DFT results

At the PBEsol level, C at a vacancy of Ni near Ni on Al's site in trigonal Al3Ni2 [P-3m1] (in place of one Al atom on the 2d site) (remark: not checked against measurements) shows a formation energy relative to that of off-center C on Al's site, at the 2d Al site of -0.18 eV.